Computed values

formula & space group & system & method & remark & result \\
\hline
TiNiSi-type TiPtGe & - & - & MS-PBEl & - & density of states within about 0.4 eV of the Fermi energy 0.407 states/eV per atom \\
Mn2FeGaC & P4/mmm & - & DFT-PBEsol & - & density of states within about 0.4 eV of the Fermi energy 0.835 states/eV per atom; spin polarisation in the vicinity of the Fermi level -25.03 %; max. atomic spin moment ms 1.213 μ_B \\
cubic perovskite BaNbO3 & - & sodium replacing niobium, 1 of 8 replaced & AM05 & doubtful & density of states within about 0.4 eV of the Fermi energy 0.211 states/eV per atom \\
hexagonal Zr3NbC2N2 & P-6m2, no. 187 & - & DFT-r2SCAN & - & density of states within about 0.4 eV of the Fermi energy 0.302 states/eV per atom \\
Sr2PdNi3As4 & P-4m2 & Sb substituting for As (site 3 of 3), 12.5% Sb & DFT-r2SCAN & - & density of states within about 0.4 eV of the Fermi energy 0.568 states/eV per atom \\
tetragonal V3RhAu & I4mm, no. 107 & silver replacing rhodium, 1 of 5 replaced & DFT-r2SCAN & - & density of states within about 0.4 eV of the Fermi energy 0.831 states/eV per atom \\
orthorhombic GeSi6C & Amm2, no. 38 & antimony replacing germanium, 1 of 4 replaced & HSE12 & - & density of states within about 0.4 eV of the Fermi energy 0.093 states/eV per atom \\
tetragonal TiAu4 & I4/m, no. 87 & hafnium replacing gold, 25% Hf-doped & HISS & - & density of states within about 0.4 eV of the Fermi energy 0.413 states/eV per atom \\
orthorhombic Zr5Ga2Sb & Fmmm, no. 69 & germanium replacing antimony, 1 of 4 replaced & DFT-PBEsol & - & density of states within about 0.4 eV of the Fermi energy 1.116 states/eV per atom \\
tetragonal TaIr & I4_1/amd, no. 141 & titanium replacing tantalum, 1 of 18 replaced & DFT-HSE06 & - & density of states within about 0.4 eV of the Fermi energy 0.367 states/eV per atom \\
monoclinic ZrSe3 (zirconium triselenide) & P2_1/m, no. 11 & - & rVV10 & doubtful: the result may have an error that comes from the set-up or the analysis & density of states within about 0.4 eV of the Fermi energy 0.114 states/eV per atom \\
tetragonal La2IrAu3Ga4 & P-4m2, no. 115 & neutral gold-site vacancy (5-fold site), 30-atom supercell & r²SCAN+rVV10 & - & density of states within about 0.4 eV of the Fermi energy 0.561 states/eV per atom \\
triclinic FeRh2Se4 & P-1, no. 2 & chromium replacing iron, 1 of 4 replaced & DFT-PBEsol & - & density of states within about 0.4 eV of the Fermi energy 0.608 states/eV per atom; spin polarisation in the vicinity of the Fermi level 7.92 %; total magnetic moment per cell 0.906 μ_B; max. atomic spin moment ms 2.400 μ_B \\
rhombohedral Sc4AgZn2Al & R-3m, no. 166 & - & vdW-DF3-opt2 & - & density of states within about 0.4 eV of the Fermi energy 0.837 states/eV per atom \\
trigonal HfMoCN & P31m, no. 157 & tungsten replacing molybdenum (3-fold site), 1 of 9 replaced & DFT-r2SCAN & - & density of states within about 0.4 eV of the Fermi energy 0.403 states/eV per atom \\
trigonal Mg2ScPd2 & P-3m1, no. 164 & - & DFT-r2SCAN & - & density of states within about 0.4 eV of the Fermi energy 0.526 states/eV per atom \\
tetragonal Mg2Rh9Zn & P4/mmm, no. 123 & - & DFT-HSE06 & - & density of states within about 0.4 eV of the Fermi energy 0.664 states/eV per atom \\
tetragonal Ti2IrCo2PtAl2 & P-4m2, no. 115 & neutral iridium-site vacancy, 32-atom supercell & DFT-PBEsol & - & density of states within about 0.4 eV of the Fermi energy 0.646 states/eV per atom; spin polarisation in the vicinity of the Fermi level 12.80 %; total magnetic moment per cell 6.043 μ_B; max. atomic spin moment ms 1.085 μ_B \\
Ti & P6/mmm & Ge substituting for Ti (14-fold site), 1 in 36 & DFT-HSE06 & - & density of states within about 0.4 eV of the Fermi energy 0.612 states/eV per atom \\
tetragonal Si11C & P-4m2, no. 115 & - & r²SCAN+D3(BJ)-ATM & - & density of states within about 0.4 eV of the Fermi energy 0.044 states/eV per atom \\
Co3NiCu4 & P3m1 & Mn substituting for Co (site 1 of 3), 16.7% Mn & DFT-r2SCAN & - & density of states within about 0.4 eV of the Fermi energy 0.678 states/eV per atom; spin polarisation in the vicinity of the Fermi level -55.15 %; total magnetic moment per cell 14.13 μ_B; max. atomic spin moment ms 3.437 μ_B \\
hexagonal Ti2ZnAl3 & P6_3/mmc, no. 194 & - & DFT-r2SCAN & - & density of states within about 0.4 eV of the Fermi energy 0.618 states/eV per atom \\
Ge2Si2C & Cm & neutral Ge vacancy (next to 1 C), 50-atom cell & DFT-PBEsol & - & density of states within about 0.4 eV of the Fermi energy 0.158 states/eV per atom \\
HfTaV2Ge2 & P4mm & - & r²SCAN+D3(BJ)-ATM & - & density of states within about 0.4 eV of the Fermi energy 0.423 states/eV per atom \\
rhombohedral Sc2SiTe & R-3m, no. 166 & - & DFT-r2SCAN & - & density of states within about 0.4 eV of the Fermi energy 0.187 states/eV per atom \\
hexagonal SrNb6Sn6 & P6/mmm, no. 191 & - & optB88-vdW & - & density of states within about 0.4 eV of the Fermi energy 0.592 states/eV per atom \\
tetragonal Au2In & I4/mmm, no. 139 & - & DFT-PBEsol & - & density of states within about 0.4 eV of the Fermi energy 0.327 states/eV per atom \\
Co3AuN & Pm-3m & neutral Co vacancy, 35-atom cell & DFT-PBEsol & - & density of states within about 0.4 eV of the Fermi energy 1.065 states/eV per atom; spin polarisation in the vicinity of the Fermi level -62.90 %; total magnetic moment per cell 27.87 μ_B; max. atomic spin moment ms 1.383 μ_B \\
Rh2CuSi & P4/mmm & In substituting for Si, 1 in 8 & DFT-r2SCAN & - & density of states within about 0.4 eV of the Fermi energy 0.509 states/eV per atom \\
monoclinic PdSnTe4 & P2_1/c, no. 14 & - & DFT-HSE06 & - & density of states within about 0.4 eV of the Fermi energy 0.431 states/eV per atom \\
AlB2-type tantalum diboride & - & titanium replacing tantalum, 1 of 8 replaced & TPSS & - & density of states within about 0.4 eV of the Fermi energy 0.308 states/eV per atom \\
trigonal TiMoSi & P31m, no. 157 & hafnium replacing titanium, 1 of 9 replaced & r²SCAN+SOC & - & density of states within about 0.4 eV of the Fermi energy 0.783 states/eV per atom \\